DFT results

Q: What does r2SCAN+rVV10 give for HgNbZn6 (Fm-3m, cubic)?
A: The magnetic moment is 0.0 Bohr magnetons per atom.

Q: What does DFT (r2SCAN) give for Ba2F4TeZn (Amm2, orthorhombic)?
A: The magnetic moment is 0.0 Bohr magnetons per atom.

Task: estimate the DFT (r2SCAN) result for AuB7Ti4 (P-3m1, trigonal).
Answer: magnetic moment 0.0 Bohr magnetons per atom

Task: estimate the DFT (r2SCAN) result for CoMnMoN3 (Cm, monoclinic).
Answer: magnetic moment 0.0 Bohr magnetons per atom

Q: What does r2SCAN+rVV10 give for Cl5In7Te8 (P321, trigonal)?
A: The magnetic moment is 0.0 Bohr magnetons per atom.

Task: estimate the DFT (r2SCAN) result for lithium disilicate (Ccc2, orthorhombic).
Answer: magnetic moment 0.0 Bohr magnetons per atom

Q: What does DFT (r2SCAN) give for Cs2GeSb2 (Ibam)?
A: The magnetic moment is 0.0 Bohr magnetons per atom.

Q: What does r2SCAN+rVV10 give for AgCd2GaS2Se2 (Cm, monoclinic)?
A: The magnetic moment is 0.0 Bohr magnetons per atom.

Q: What does DFT (r2SCAN) give for LaErO3 (Pnma) (remark: 4f moments left out)?
A: The magnetic moment is 0.0 Bohr magnetons per atom.

Task: estimate the revTPSS result for IrMg2 (I4/mmm, tetragonal).
Answer: magnetic moment 0.0 Bohr magnetons per atom

Task: estimate the DFT (r2SCAN) result for Ge7Pd16Zr6 (Fm-3m, cubic).
Answer: magnetic moment 0.0 Bohr magnetons per atom

Task: estimate the DFT (r2SCAN) result for HoMoO4Cl (C2/m) (remark: 4f moments left out).
Answer: magnetic moment 0.0 Bohr magnetons per atom

Task: estimate the DFT (r2SCAN) result for BrLa2Ni2 (P-6m2, hexagonal).
Answer: magnetic moment 0.0 Bohr magnetons per atom

Q: What does DFT (r2SCAN) give for AuInS4Zn2 (R-3m, rhombohedral)?
A: The magnetic moment is 0.0 Bohr magnetons per atom.

Task: estimate the HSE06+D3 result for SnSe (Pnma).
Answer: magnetic moment 0.0 Bohr magnetons per atom

Task: estimate the DFT-PBEsol result for Bi2Mg4O9 (P-3c1).
Answer: magnetic moment 0.0 Bohr magnetons per atom

Task: estimate the DFT (r2SCAN) result for Au2InGaAlSn (P-4m2).
Answer: magnetic moment 0.0 Bohr magnetons per atom

Q: What does DFT (r2SCAN) give for IrRuZn6 (Cmcm, orthorhombic)?
A: The magnetic moment is 0.0 Bohr magnetons per atom.

Q: What does DFT (r2SCAN) give for HfNi10ZnAl8 (I4/m)?
A: The magnetic moment is 0.0 Bohr magnetons per atom.

Q: What does DFT (r2SCAN) give for Co3FeGaGeTi2 (P4/nmm, tetragonal) (remark: the magnetic order is undecided)?
A: The magnetic moment is 0.0 Bohr magnetons per atom.

Task: estimate the DFT (r2SCAN) result for HfSe6Y2Yb (R3, rhombohedral).
Answer: magnetic moment 0.0 Bohr magnetons per atom

Q: What does DFT (r2SCAN) give for CMoN4Ta4 (C2, monoclinic)?
A: The magnetic moment is 0.0 Bohr magnetons per atom.

Task: estimate the DFT (r2SCAN) result for Ca2O8Pd3 (C2/m, monoclinic).
Answer: magnetic moment 0.0 Bohr magnetons per atom

Task: estimate the DFT (r2SCAN) result for Al7C7NaY2 (R3m, rhombohedral).
Answer: magnetic moment 0.0 Bohr magnetons per atom

Task: estimate the r2SCAN+rVV10 result for HfNb3Se2 (C2/m, monoclinic).
Answer: magnetic moment 0.0 Bohr magnetons per atom

Q: What does DFT (r2SCAN) give for MnNb3O6 (C2/m, monoclinic)?
A: The magnetic moment is 0.0 Bohr magnetons per atom.

Q: What does r2SCAN+rVV10 give for In3Rb3Rh9Sn8 (P-6m2, hexagonal)?
A: The magnetic moment is 0.0 Bohr magnetons per atom.

Task: estimate the DFT (r2SCAN) result for Ba11As4Se5 (Cc).
Answer: magnetic moment 0.0 Bohr magnetons per atom

Q: What does r2SCAN+rVV10 give for KN2V (Cmce, orthorhombic)?
A: The magnetic moment is 0.0 Bohr magnetons per atom.

Q: What does r2SCAN+rVV10 give for HgZn15Ga2Al2S16Cl12 (P2)?
A: The magnetic moment is 0.0 Bohr magnetons per atom.

Task: estimate the DFT (r2SCAN) result for ErZnIn (P63mc) (remark: 4f moments left out).
Answer: magnetic moment 0.0 Bohr magnetons per atom

Q: What does DFT (r2SCAN) give for TaW (Cmmm, orthorhombic)?
A: The magnetic moment is 0.0 Bohr magnetons per atom.